crystal  symmetry  theory  remark  energy of mixing from ZrTiSi and ZrTiGe in the P4/nmm structure [meV/atom]
Zr2Ti2SiGe  Imma, no. 74  DFT (LDA)  doubtful: it includes the strain energy of another functional's geometry  0.266